First-principles data

| Formula | Space group | Case | Functional | Remark | Q (V_Nb mechanism, equilibrium, Nb-rich, from the most stable site) [eV] | Equilibrium activation energy Q for diffusion via Nb vacancies in the N-rich limit, measured from its lowest-energy site [eV] |
|---|---|---|---|---|---|---|
| NbN | P-6m2 | dissolved Ag, rich limits set by the pure elements or spontaneous vacancies, ignoring other compounds | PBEsol on r²SCAN geometries | the same calculation in r2SCAN missed its lab check | 5.83 | 3.17 |
| Nb2N | P-31m | chromium impurity atoms dissolved, rich limits from the elemental reference phases or the onset of spontaneous vacancy formation, neglecting secondary compound phases | RPBE on r²SCAN geometries | the same calculation in r2SCAN missed its lab check | 5.05 | 3.83 |